Calculations on Hᵢ-V(S) in sphalerite (ZnS) (charge -1, C2v symmetry, local vibrational mode: the highest of 3, an asymmetric Zn-H-Zn stretch) with PBEsol at r2SCAN's lattice (remark: the cell may be too small; rough, as the stretch pulls hard on its neighbours) yield a harmonic vibrational frequency (64-site supercell, single k-point) of 1478 cm⁻¹.

Calculations on an O atom (bonded to 2 In and 1 Ga at 1.83 to 2.18 Å) in amorphous In-Ga-Zn-O (In:Ga:Zn = 3:2:1) (defect-free, quenched sample 3) with r²SCAN (remark: such values missed their lab check; a learned potential made the glass) yield an electric quadrupole coupling constant C_Q of the O-17 nucleus of 4.44 MHz and a quadrupolar asymmetry parameter η_Q of 0.86.

With DD-PBE0 on HSE06 geometries, we obtain for Se on As's site next to a vacancy of Ga in zinc-blende GaAs (F-43m) (charge -1, spin 1/2, about Cs symmetry, nucleus: Ga with 4 As at 2.43 to 2.48 Å, 2.43 Å from the atom with the most spin, mean of 2 alike) (remark: probably depends on the cell's size; rough, as it's sensitive to the k-mesh; the isotropic part lacks core polarization) an A_iso(⁶⁹Ga) of -20.7 MHz and a ⁶⁹Ga anisotropic hyperfine parameter b (A∥ = a + 2b) of 2.02 MHz.

With LAK on r2SCAN geometries, we obtain for an O atom (bonded to 3 Ga; 3.55 Å from the defect) at an O vacancy holding one H (charge +1; as H on metal; the missing O was bonded to 1 In and 2 Ga; nearest metals Ga at 1.9 Å, In at 2.2 Å, Ga at 2.3 Å, Ga at 3.1 Å and Ga at 3.7 Å) in amorphous In-Ga mixed oxide with a molar In-to-Ga ratio of 1:2 (remark: such values missed their lab check; a learned potential made the glass) an electric quadrupole coupling constant C_Q of the O-17 nucleus of 3.84 MHz.

With optB88-vdW//rev-vdW-DF2, we obtain for atomic H adsorbed on Al/Ru-terminated RuAl(110) (remark: the same calculation in rev-vdW-DF2 missed its lab check) a formation energy relative to H₂(g) of -0.60 eV.

Calculations on a Ga atom (bonded to 4 O at 1.78 to 1.92 Å) in amorphous Ga-Zn mixed oxide with a molar Ga-to-Zn ratio of 1:1 (defect-free, quenched sample 6) with HSE06 on r2SCAN geometries (remark: such values missed their lab check; a learned potential made the glass) yield a ⁷¹Ga QCC (C_Q) of 28.6 MHz.

Calculations on MoO₂Br₂* → MoOBr₂* + O* on Mo(321) precovered with 5.4 Si/nm² (1.11 nm² cell) with harmonic transition-state theory on rev-vdW-DF2 (remark: this method missed its lab check on clean surfaces' barriers; may be too fast, as any rise to the separated fragments isn't counted) yield a log10 γ at 300 °C, γ = reaction probability per gas-surface collision of 0.0.

With r2SCAN+rVV10, we obtain for an F atom (bonded to Hf; one of 4 alike) of intact adsorbed HfF4 on amorphous SiO₂ surface at a coverage of 4.1 F atoms per nm² (coverage 0.69 per nm²) (remark: one small patch, and a learned potential made the glass; the surface is metastable, as it has a lower form) a F-Hf bond distance of 1.93 Å and a perpendicular height above the outermost heavy atom of the adsorbate-free substrate of -1.7 Å.